Calculated properties

* isolated Fe adatom at a close-packed step edge of Ta(110): RPBE (remark: the same calculation in r2SCAN+rVV10 missed its lab check on metal adatoms) adsorption energy at the step's foot, from the free atom (negative if bound) -4.419 eV
* zinc-blende GeSi [F-43m, No. 216], Hf_Ge, ordered structure, neutral charge state, off-center Hf: PBEsol (partly with r2SCAN force constants) + T-matrix (remark: not checked against measurements; from a small supercell, whose images affect the defect strongly; the real, disordered material conducts heat much less well) lowest resonant phonon-scattering frequency (sharp or broad, from the scattering phase shifts) 1.7 THz
* bare IrO2(110) surface, etch step *OH + *OH → *O + H2O(g) (H2O forming from OH and a neighbouring OH; once the site has reacted with 2 HBr), 1.20 nm² slab cell: rev-vdW-DF2//r2SCAN+rVV10 (remark: not checked against measurements; a better way to the gas may need less; a structure isn't fully relaxed; its electronic state is in doubt; the initial surface may have a lower form) overall barrier (largest rise from any state to a later one, desorption included) 3.24 eV
* TaSi2 [P6222, No. 180], Cd_i: optB86b-vdW on r2SCAN geometries (remark: not checked against measurements; it pushes an atom of Si off its site) solution energy (against bulk Cd) 5.94 eV
* bare Mo(110), band of the twist of NH2 bonded to two Mo (mixed with the rock of NH2 bonded to two Mo; wag of NH2 bonded to two Mo; the lower in wavenumber of 2 such; one mode per cell) at the reacting site after the step N2H4 → NH2* + NH2* (N2H4 dissociates at its N-N bond), 1.1 nm² cell: r2SCAN+rVV10 (remark: not checked against measurements; the product may have lower forms) infrared intensity (per cell, field normal to the surface) 0.0 km/mol
* amorphous 10:1:1 indium-gallium-zinc oxide, O atom (bonded to 2 In and 1 Ga at 1.82 to 2.14 Å), no defects, quench #5: DFT-r2SCAN (remark: such values missed their lab check; a learned potential made the glass) quadrupole coupling C_Q of ¹⁷O 3.42 MHz, field-gradient asymmetry η 0.51
* polar orthorhombic (Pca21) ZrO2 with Zn on 6.25% of the cation sites and Mo on 6.25% of the cation sites, stress-free, one quasi-random Zr28Zn2Mo2O64 cell, uniform polarization reversal through the tetragonal structure: r2SCAN+rVV10 (remark: the tetragonal structure is distorted) volume per cation site (at the transition state) 33.96 Å³, calculated band gap (at the transition state) 2.40 eV
* α-Al2O3 [R-3c], Ca on Al's site next to a vacancy of O, charge 0, spin 1/2, about C1 symmetry, nucleus: Al with 5 O at 1.80 to 1.97 Å, 2.91 Å from the atom with the most spin: r2SCAN on HSE06 geometries quadrupole coupling eQVzz/h of ²⁷Al 3.46 MHz, net spin on the atom (in its Voronoi cell) 0.158 electrons
* Si–Si bond scission by OH⁻ in water for the silicon model cluster Si(SiH3)2(OH)–SiH3, no extra explicit waters, [etchant] = 1 mol/L, by an associative mechanism: PBE0-D3(BJ)/SMD//B3LYP-D4 (remark: this method missed its lab check; with so few waters the separated reactants lie too high, so the etchant seems too reactive) Gibbs energy of the product complex relative to the separated reactants (25 °C) -105.7 kJ/mol
* one Co atom adsorbed on the Ag(111) slab with an applied equibiaxial tensile strain of 1.5%: RPBE (remark: not checked against measurements) hopping diffusion barrier in the easiest direction 0.045 eV
* coherent Si0.5Ge0.5/Si(001) heterostructure with Si0.5Ge0.5 strained to the substrate, Ge atom (bonded to 4 Si at 2.39 to 2.40 Å; 3.9 Å from the defect's centre; 0.7 Å into the Si0.5Ge0.5 from the interface) at a Si vacancy (charge 0; 3.5 Å into the Si0.5Ge0.5 from the interface) in a stack: r2SCAN ΔSCF on HSE06 geometries (remark: atoms' shifts narrowly missed their lab check; one small model of the interface) core-level Ge 2p binding-energy shift (relative to the mean line inside the Si0.5Ge0.5 without the defect) -0.11 eV
* unsupported defect-free hexagonal BL SiO2 carrying a single fluorine atom: rev-vdW-DF2 on r2SCAN+rVV10 geometries (remark: barely checked against measurements) binding energy (at its deepest site, against the free atom, positive if bound) 1.18 eV, energy relative to ½ F2 (at its deepest site) 0.00 eV